## Ag2CdSiTe3Se (space group Cm)
HSE06 results
calculated Eg^dir: 1.14 eV
calculated band gap with SOC: 0.99 eV
calculated direct band gap with SOC: 0.99 eV

## RbI₄Br (space group No. 2)
r2SCAN+rVV10 results
calculated Eg^dir: 1.84 eV
calculated band gap with SOC: 1.55 eV

## Zn₃Ni₂Mn₄O₁₂ (space group No. 15)
r2SCAN+U results
calculated Eg^dir: 0.67 eV

## K₃BrCl₂ (space group No. 164)
HSE06 results
calculated Eg^dir: 5.89 eV
calculated band gap with SOC: 5.73 eV
calculated direct band gap with SOC: 5.73 eV

## ordered Ba₀.₅Ca₀.₅Te (space group No. 194)
HSE06 results
calculated Eg^dir: 2.86 eV
calculated band gap with SOC: 1.88 eV
calculated direct band gap with SOC: 2.70 eV

## Na₃AlBi₂ (space group No. 72)
HSE06 results
calculated Eg^dir: 0.70 eV
calculated band gap with SOC: 0.16 eV
calculated direct band gap with SOC: 0.16 eV

## Bi3Mg2Nb3O14 (space group R-3m)
HSE06 results
calculated Eg^dir: 3.44 eV
calculated band gap with SOC: 2.85 eV
calculated direct band gap with SOC: 2.85 eV

## Ca₂InBr₅ (space group No. 63)
r2SCAN+rVV10 results
calculated Eg^dir: 4.05 eV

## Sr₆Si₂NH (space group No. 14)
HSE06 results
calculated Eg^dir: 1.27 eV
calculated band gap with SOC: 1.27 eV

## LiYBe₂H₈ (space group No. 164)
HSE06 results
calculated Eg^dir: 4.51 eV
calculated band gap with SOC: 4.29 eV

## Rb₄AgAuBi₂ (space group No. 12)
r2SCAN+rVV10 results
calculated Eg^dir: 1.26 eV
calculated band gap with SOC: 0.96 eV

## nickel sulfate (NiSO₄) (space group No. 11)
r2SCAN+U+rVV10 results
calculated Eg^dir: 3.98 eV

## NaRaBO₃ (space group No. 12)
r2SCAN results
calculated Eg^dir: 4.25 eV
calculated band gap with SOC: 4.25 eV

## RbKMg2Bi2 (space group P4mm)
HSE06 results
calculated Eg^dir: 1.01 eV
calculated band gap with SOC: 0.35 eV
calculated direct band gap with SOC: 0.40 eV

## arsenopyrite-type rhodium diantimonide
HSE06 results
calculated Eg^dir: 0.27 eV
calculated band gap with SOC: 0.15 eV
calculated direct band gap with SOC: 0.28 eV

## Sn5TeSe4 (space group I4)
HSE06 results
calculated Eg^dir: 0.57 eV
calculated band gap with SOC: 0.36 eV
calculated direct band gap with SOC: 0.38 eV
experiment: SnSe0.8Te0.2 (alloy, Pnma): optical gap = 0.6 eV (298 K, Te content approximately 20%, near solubility limit)